Calculated properties

crystal, symmetry, system, functional, remark, result
NbC, Fm-3m, "Sn migration by the vacancy mechanism, on C's site, paired with a vacancy of C, rich limits set by the pure elements or spontaneous vacancies, ignoring other compounds", r2SCAN, this method missed its lab check; diffusion in real samples may be far faster, Nb-rich activation energy for diffusion via equilibrium vacancies 2.84 eV; C-rich activation energy for diffusion via equilibrium vacancies 2.90 eV
hafnium diboride (HfB₂), "P6/mmm, hexagonal", "vacancy-mediated migration of Y, substitutional on the Hf site, paired with a Hf vacancy, chemical potentials limited by the elemental phases or spontaneous vacancy formation, competing compounds neglected", RPBE on r2SCAN geometries, the same calculation in r2SCAN missed its lab check; may not be converged with the cell's size; diffusion in real samples may be far faster, Hf-rich activation energy for diffusion via equilibrium vacancies 10.74 eV; B-rich activation energy for diffusion via equilibrium vacancies 7.81 eV
hafnium carbide (HfC), "Fm3̄m, cubic", "vacancy-mediated migration of Si, substitutional on the Hf site, paired with a Hf vacancy, chemical potentials limited by the elemental phases or spontaneous vacancy formation, competing compounds neglected", RPBE on r2SCAN geometries, the same calculation in r2SCAN missed its lab check; a lower path may be missing; diffusion in real samples may be far faster, Hf-rich activation energy for diffusion via equilibrium vacancies 9.51 eV; C-rich activation energy for diffusion via equilibrium vacancies 8.38 eV
Ni₂Al₃, "P3̄m1, trigonal", "vacancy-mediated migration of Ir, substitutional on the Ni site, paired with a Ni vacancy, chemical potentials limited by the elemental phases or spontaneous vacancy formation, competing compounds neglected", RPBE on r2SCAN geometries, the same calculation in r2SCAN missed its lab check; diffusion in real samples may be far faster, Ni-rich activation energy for diffusion via equilibrium vacancies 4.77 eV; Al-rich activation energy for diffusion via equilibrium vacancies 3.29 eV
RhSi, Pnma, "Au migration by the vacancy mechanism, on Si's site, paired with a vacancy of Si, axes b < a < c, rich limits set by the pure elements or spontaneous vacancies, ignoring other compounds", PBEsol on r2SCAN geometries, the same calculation in r2SCAN missed its lab check; diffusion in real samples may be far faster, Rh-rich activation energy for diffusion via equilibrium vacancies 1.85 eV; Si-rich activation energy for diffusion via equilibrium vacancies 3.62 eV
titanium carbide (TiC), "Fm3̄m, cubic", "vacancy-mediated migration of Be, substitutional on the Ti site, paired with a Ti vacancy, chemical potentials limited by the elemental phases or spontaneous vacancy formation, competing compounds neglected", optB86b-vdW on r2SCAN geometries, "the same calculation in r2SCAN missed its lab check; a lower path may be missing; may be too low, as another hop didn't converge; diffusion in real samples may be far faster", Ti-rich activation energy for diffusion via equilibrium vacancies 8.52 eV; C-rich activation energy for diffusion via equilibrium vacancies 7.66 eV
zirconium disilicide (ZrSi₂), "Cmcm, orthorhombic", "V_Si migration, self-diffusion, lattice parameters c < a < b, rich limits from the pure elements or spontaneous vacancy formation, competing phases neglected", PBEsol on r2SCAN geometries, the same calculation in r2SCAN missed its lab check; diffusion in real samples may be far faster, Zr-rich activation energy for diffusion via equilibrium vacancies 1.22 eV; Si-rich activation energy for diffusion via equilibrium vacancies 2.36 eV
ruthenium monosilicide (RuSi), "Pm3̄m, cubic", "vacancy-mediated migration of Pt, substitutional on the Ru site, paired with a Ru vacancy, chemical potentials limited by the elemental phases or spontaneous vacancy formation, competing compounds neglected", optB86b-vdW on r2SCAN geometries, the same calculation in r2SCAN missed its lab check; may not be converged with the cell's size; an upper bound; diffusion in real samples may be far faster, Ru-rich activation energy for diffusion via equilibrium vacancies 4.74 eV; Si-rich activation energy for diffusion via equilibrium vacancies 4.14 eV
Mo3Al, Pm-3n, "Ta migration by the vacancy mechanism, on Mo's site, paired with a vacancy of Mo, rich limits set by the pure elements or spontaneous vacancies, ignoring other compounds", PBEsol on r2SCAN geometries, the same calculation in r2SCAN missed its lab check; an upper bound; diffusion in real samples may be far faster, Mo-rich activation energy for diffusion via equilibrium vacancies 6.88 eV; Al-rich activation energy for diffusion via equilibrium vacancies 6.56 eV
Zr, P63/mmc, "Sn migration by the vacancy mechanism, on Zr's site, paired with a vacancy of Zr", PBEsol on r2SCAN geometries, the same calculation in r2SCAN missed its lab check on differences between solutes, intrinsic diffusion activation energy (equilibrium vacancies) 3.03 eV; E_a for diffusion at constant c_v 0.85 eV
osmium (Os), "P6₃/mmc, hexagonal", "vacancy-mediated migration of Pt, replacing osmium, with an osmium-site vacancy as its partner", r2SCAN, this method missed its lab check on differences between solutes, intrinsic diffusion activation energy (equilibrium vacancies) 6.09 eV; E_a for diffusion at constant c_v 2.82 eV
VN, P-6m2, "In migration by the vacancy mechanism, starting from In on N's site and a vacancy of N, whose lowest pair has In moved to V's site, rich limits set by the pure elements or spontaneous vacancies, ignoring other compounds", PBEsol on r2SCAN geometries, the same calculation in r2SCAN missed its lab check; a structure wasn't relaxed in its final electronic state; an upper bound; diffusion in real samples may be far faster, V-rich activation energy for diffusion via equilibrium vacancies 3.59 eV; N-rich activation energy for diffusion via equilibrium vacancies 6.35 eV